First-principles data

DFT-LDA gives Nb_{Zn} in stannite ZnCu2SiTe4 (No. 121) (1 out of 4) (remark: doubtful: it includes the strain energy of another functional's geometry) a substitution energy of 1.92 eV. HSE06 hybrid DFT gives a neutral Zr vacancy (next to 5 Ge, 5 Ti and 5 Zr) in Zr5Ti5Ge6 (Amm2) (32-atom cell) a mean density of states in a window of roughly ±0.4 eV centred on E_F of 0.426 states/eV per atom.